Simulation summary

formula & space group & system & theory & remark & result \\
\hline
reaction SiH2OCH3* → SiHOCH3* + H* on Si-terminated ZrSi2(021) (axes c < a < b) & - & - & rev-vdW-DF2 & not checked against measurements & reaction energy with each species adsorbed separately -0.09 eV \\
initially bare monoclinic ZrO2(-111), after adsorbing 10.5 HCl per nm² & - & removal of one surface atom as H2O(g), 1.33 nm² cell & rev-vdW-DF2//r2SCAN+rVV10 & not checked against measurements; a rebuilt layer, which a real surface needn't reach; an upper bound & lowest removal energy found among the sites, with any ligands supplied by the surface 0.87 eV \\
FeB-type YPt & Pnma & r2SCAN structure, axes b < c < a & r2SCAN + Boltzmann transport with a constant mean free path & this method missed its lab check; the bands' parts of the mean Hall coefficient nearly cancel, so unequal scattering could change even its sign & single-band carrier concentration at 295 K from the absolute value of the mean R$_{H}$ 37.8 ×10²² cm⁻³; Hall-effect mobility at 295 K per nm of carrier mean free path 0.101 cm²/Vs \\
gaseous [MgBr2]2 & - & name: magnesium dibromide dimer & binary-encounter-Bethe (BEB) theory on Hartree-Fock orbitals with an ωB97M-V threshold & not checked against measurements & maximum total ionisation cross section by electron impact 20.2 Å²; electron energy at the peak of the ionisation cross section 59 eV \\
(2×1)-reconstructed Si(100) surface with each dimer atom capped by a single F & - & etch step F2(g) → F (on a further Si) + F (on the site's neighbour Si and the site's own Sn), with the surface's Si-Sn (the named bond) parted (the first reaction of F2 near the Sn-Si back bond of (*Si)2SnF2; once the site has reacted with 1 F2; Sn in place of the reacting Si atom), in-plane cell area of 1.18 nm² & r2SCAN+rVV10 & the saddle may be that of another motion; so low a frequency is only rough & lower bound for the imaginary wavenumber at the transition state 37 cm-1 \\
monoclinic HfO$_{2}$ & P2$_{1}$/c & point defect N$_{O}$, -1 charged defect at the triply coordinated oxygen position & hybrid DFT (HSE06) & - & shortest N–Hf interatomic distance 1.98 Å; N–Hf stretching force constant for the nearest Hf atom 13.4 eV/Å²; interatomic distance r_N–Hf (2nd nearest Hf) 2.00 Å; radial N–Hf force constant k$_{r}$ (2nd closest neighbouring Hf atom) 11.0 eV/Å²; interatomic distance r(N–Hf) to the 3rd closest Hf atom 2.05 Å; spring constant for stretching between nitrogen and the 3rd closest hafnium atom 8.2 eV/Å² \\
a-Al$_{2}$O$_{3}$ surface, F surface density 7.2 nm⁻² & - & reaction Al* + 3 F* + 3 Sn(acac)2(g) → Al vacancy + Al(acac)3(g) + 3 SnF(acac)(g) at a top Al atom (originally bonded to 2 O and 2 F), cell area 1.11 nm² & ωB97M-V//r2SCAN+rVV10 & r2SCAN+rVV10 missed its lab check on which materials etch; one patch of a glass that a learned potential made; the surface is metastable, as it has a lower form & overall ΔE per removed atom 1.37 eV \\
polar orthorhombic (Pca21) Hf0.5Zr0.5O2 with Y on 6.25% of the cation sites, compensating vacancies on 1.56% of the O sites and uncompensated vacancies on 3.12% of the O sites & - & stress-free, one quasi-random Hf15Zr15Y2O61 cell, uniform polarization reversal with oxygen crossing the cation planes, through Pbcm & DFT (LDA) & the same calculation in r2SCAN+rVV10 missed its lab check; real films switch at far lower fields & theoretical intrinsic coercivity from the steepest slope of the polarization-reversal path, forward 15.2 MV/cm; intrinsic E$_{c}$ from the steepest slope of the path (backward) 14.2 MV/cm \\
acid hydrolysis of the Si–O bond in the SiO$_{2}$ cluster model Si(OSiH$_{3}$)F$_{2}$-OSiH$_{3}$ by aqueous H$_{3}$O⁺ & - & associative attack at 1 molar etchant, with 3 more water molecules included explicitly & ωB97M-V/SMD//B3LYP-D4 & this method missed its lab check; probably too high, as the hydronium must stay beside the bond & electronic energy change from the separated reactants to transition state 3 (hydrogen transfer) 6.4 kJ/mol; ΔE(INT4, adduct) vs. separated reactants -4.9 kJ/mol; ΔE$_{elec}$ of the adduct Int5 relative to infinitely separated reactants -7.1 kJ/mol; relative electronic energy of TS4 (Si–O bond breaking, separated reactants set to zero) 1.2 kJ/mol; relative electronic energy of the product complex (separated reactants set to zero) -16.1 kJ/mol \\
InGaZnO$_{4}$ & P2/m & Al$_{Zn}$-V$_{Zn}$ complex, Ga and Zn ordered in rows, charge 0, spin 1/2, about C1 symmetry, nucleus: O with 1 Ga at 1.90 Å and 1 Zn at 2.00 Å, with the most spin & PBEsol on HSE06 geometries & this charge is never the stable one & isotropic hyperfine interaction with the oxygen-17 nucleus -21.2 MHz; anisotropic ¹⁷O hyperfine coupling constant b (A∥ = a + 2b) -84.8 MHz; ¹⁷O nuclear quadrupole coupling e²Qq/h -7.52 MHz; net spin within the atom's Voronoi cell 0.573 electrons \\
the aqueous cleavage of the Si-Ge bond of SiH2(OH)-GeH3 (a cluster model of SiGe) by HF2⁻ & - & 3 further explicit waters, etchant at 1 mol/L, associative path & r2SCAN-D4/SMD//B3LYP-D4 & this method missed its lab check & ΔG of the product complex vs. separated reactants (25 °C) -86.7 kJ/mol \\
NiSi & Pnma & B hopping between interstitial positions & PBEsol on rescaled r2SCAN geometries & not checked against measurements; a lower path may have been missed & classical migration barrier in the [100] direction (no zero-point correction) 1.03 eV; migration energy E$_{m}$ along [100] including r2SCAN ZPE 1.03 eV \\
[Ga(NH$_{3}$)(H$_{2}$O)$_{5}$]³⁺(aq) & - & singlet octahedral complex & B3LYP-D4/C-PCM with no outer waters & - & internuclear distance between the most positively charged H and the O bonded to it 0.974 Å; ZPE 436.4 kJ/mol; CN_Ga 6 \\
adsorbed C atom on CoAl(110) with mixed Al–Co termination & - & - & r2SCAN+rVV10//rev-vdW-DF2 & the same calculation in rev-vdW-DF2 missed its lab check; the slab's lower magnetic state isn't used & formation energy with CH$_{4}$(g) and H$_{2}$(g) as reference states 1.72 eV \\
OCHNCHC(O)O* fragmentation step giving CHNCHO* + CO$_{2}$* on an Cu(111) slab & - & - & RPBE//rev-vdW-DF2 & - & E$_{a}$ from the adsorbed reactant 0.66 eV \\
RuAl & Pm$\bar{3}$m & freestanding (110) thin film (t = 1.05 nm), 5 layers of atoms, upper face decorated with ordered hydrogen adatoms (7.9 nm⁻²), J ∥ [001], T = 300 K & PBEsol on rescaled r2SCAN geometries & not checked against measurements; functionals differ widely on its moments & ballistic Landauer conductance per width 13.3 G₀/nm; ballistic conductance per unit area 0.982 ×10¹⁵ S/m²; ratio of ballistic conductance per cross-sectional area to that of the bulk 0.767; ratio of electrical conductivity to that of the bulk for a common constant relaxation time 0.569; ballistic conductance relative to the clean film along the same crystal direction 0.838 \\
the gas-phase ligand exchange SiHCl3 + Si2H6 → SiH2Cl2 + SiH3SiH2Cl & - & - & CCSD(T)//ωB97X-D3(BJ) & not checked against measurements & ΔH‡ (298 K, singlet path, vs. separated reactants) 189.5 kJ/mol \\
rhombohedral Sb$_{2}$Te$_{3}$ & R$\bar{3}$m & point defect Si$_{Sb}$ & r2SCAN+rVV10 with HSE06 band edges & this method missed its lab check & highest stable charge q 0.00 e; q$_{min}$ (lowest stable charge state) -1 e \\
otherwise H-covered Si(001)-2×1 & - & reaction SiHCl3(g) → SiHCl2* + Cl* (dissociative adsorption; SiHCl2 goes to the As atom and Cl to the Si atom) at the two atoms of one dimer (bare Si and bare As), 2.36 nm² cell & r2SCAN+rVV10 & - & transition-state interatomic distance of the Si–As bond made in the reaction 2.40 Å; transition-state interatomic distance of the Cl–Si bond made in the reaction 2.89 Å; TS bond length of the Si–Cl bond that is cleaved 2.48 Å; lower bound on ν‡ (imaginary mode, absolute value) 85 cm-1 \\
gas-phase reaction TiCp2(OEt)2 → TiCp2(OEt) + OEt & - & - & ωB97M-V//PBE0-D3(BJ) & not checked against measurements; unsure, as CCSD(T) disagrees & bond dissociation enthalpy at 298 K 260.7 kJ/mol; Δ$_{r}$G (298 K, 1 bar) 196 kJ/mol; Δ$_{r}$G (500 K, 1 bar) 152 kJ/mol; Δ$_{r}$G (700 K, 1 bar) 108 kJ/mol \\
amorphous oxide with a metal composition of In:Ga:Zn = 1:1:4 & - & O atom (bonded to 1 In and 2 Zn; 2.98 Å from the defect) at interstitial H (charge -1; as a hydroxyl; nearest metals Zn at 2.5 Å, Zn at 2.5 Å, Zn at 2.5 Å, Zn at 2.6 Å and Zn at 3.1 Å) & DFT (r2SCAN) & such values missed their lab check; a learned potential made the glass; metals trap two of the electrons, and in HSE06 such forms are almost never as stable as charge +1; the sign means little, as η is near 1 & ¹⁷O QCC (C_Q) 3.23 MHz; asymmetry parameter of the nuclear quadrupole interaction 0.91 \\
dissociative electron attachment to gas-phase AlFI yielding F⁻ and AlI & - & - & ωB97M-V//ωB97X-D3(BJ) & not checked against measurements & thermodynamic threshold (T = 0 K) 1.20 eV \\
clean Ir(111) & - & surface Ir atom (bonded to 9 Ir, and to O of the adsorbate; level with the adsorbate-free surface's top heavy atom) beside reacted WOCl4 (split into Cl3OW (on Ir) and Cl (on Ir)), adsorbate coverage of 0.98 per nm² & r2SCAN on r2SCAN+rVV10 geometries & other products may be lower & net Bader charge of the iridium atom in the ground state 0.12 e; Bader charge of Ir with the core hole (hole charge included) -0.04 e \\
WCl5 adsorbed on bare CoSi2(111), ending in a Si-Co-Si trilayer & - & coverage 0.91 per nm², intact & r2SCAN+rVV10 & at best metastable, as a reacted form is lower in r2SCAN+rVV10 & net atoms-in-molecules (Bader) charge on the adsorbate -1.30 e; change in work function on adsorption (ΔΦ) 0.29 eV; modulus of the adsorbate's Hirshfeld-projected spin magnetic moment 1.26 Bohr magnetons \\